{"compound": "hcp Al", "space_group": "P63/mmc", "system": "neutral H interstitial, 36-atom cell, from the pure elements", "method": "PBEsol", "E_form [eV]": 0.56}
{"compound": "orthorhombic ZnMgO2", "space_group": "Cmmm", "system": "neutral V_Mg center, 32-atom supercell, referenced to the pure elements", "method": "r²SCAN", "E_form [eV]": 8.80}
{"compound": "CsFeS2", "space_group": "Imm2", "system": "neutral O interstitial, 32-atom cell, from the pure elements", "method": "r²SCAN", "E_form [eV]": -0.62}
{"compound": "InScSb2Te6", "system": "neutral In_Sb center (site 1 of 2) in a sheet, 20-atom supercell, referenced to the pure elements", "method": "PBE", "remark": "doubtful: it includes the strain energy of another functional's geometry", "E_form [eV]": -0.37}
{"compound": "BaSr2O3", "space_group": "P-3m1", "system": "neutral Sr vacancy, 24-atom cell, from the pure elements", "method": "PBEsol", "E_form [eV]": 7.56}
{"compound": "hexagonal MoWSe4", "space_group": "P-6m2", "system": "neutral V_Mo center, 24-atom supercell at +0.75% equibiaxial strain parallel to (0001), pure elements as reservoirs", "method": "LDA", "remark": "doubtful: it includes the strain energy of another functional's geometry", "E_form [eV]": 5.45}
{"compound": "rhombohedral ZrHfCN", "space_group": "R3m", "system": "neutral H_i center, 28-atom supercell, referenced to the pure elements", "method": "r²SCAN", "remark": "doubtful: it includes the strain energy of another functional's geometry", "E_form [eV]": 1.53}
{"compound": "CuAlNBr", "space_group": "I212121", "system": "neutral Li interstitial, under +1.6% of biaxial strain in the (001) plane (on the ordered crystal's own axes), 32-atom cell, from the pure elements", "method": "PBEsol", "E_form [eV]": -0.19}
{"compound": "monoclinic W2GeSi3", "space_group": "P2/m", "system": "neutral Ge_Si center (next to 1 Ge, 4 Si and 5 W), 24-atom supercell, referenced to the pure elements", "method": "PBEsol", "E_form [eV]": 0.74}
{"compound": "perovskite-type NbRbO3", "space_group": "Amm2", "system": "neutral V_Rb center, 30-atom supercell, referenced to the pure elements", "method": "WC", "remark": "doubtful: it includes the strain energy of another functional's geometry", "E_form [eV]": 4.87}
{"compound": "triclinic Ge3Si", "space_group": "P-1", "system": "neutral Si_i center, 32-site supercell, μ_Ge at the Ge-rich limit", "method": "PBEsol", "remark": "doubtful: it includes the strain energy of another functional's geometry", "E_form [eV]": 2.72}
{"compound": "hexagonal MoW2N3", "space_group": "P-6m2", "system": "neutral V_N center (next to 6 W), 24-atom supercell, referenced to the pure elements", "method": "PBE", "remark": "doubtful: it includes the strain energy of another functional's geometry", "E_form [eV]": 0.31}
{"compound": "trigonal SnTiS2Te2", "space_group": "P3m1", "system": "neutral V_S center (next to 3 Ti), 24-atom supercell, referenced to the pure elements", "method": "PBE+D3(BJ)", "E_form [eV]": 3.59}
{"compound": "pyrite CuTe2", "system": "neutral V_Te center, 24-site supercell, μ_Te at the Te-rich limit", "method": "optB88-vdW", "remark": "doubtful: it includes the strain energy of another functional's geometry", "E_form [eV]": 0.62}
{"compound": "CuAl6", "space_group": "C2/m", "system": "neutral Al vacancy (next to 11 Al and 1 Cu), 28-atom cell, Cu-rich", "method": "LDA", "remark": "doubtful: it includes the strain energy of another functional's geometry", "E_form [eV]": 0.76}
{"compound": "monoclinic Ni2PAs", "space_group": "C2/m", "system": "neutral V_Ni center (next to 2 As, 2 Ni and 4 P), 32-atom supercell, referenced to the pure elements", "method": "r²SCAN", "remark": "doubtful: it includes the strain energy of another functional's geometry", "E_form [eV]": 0.87}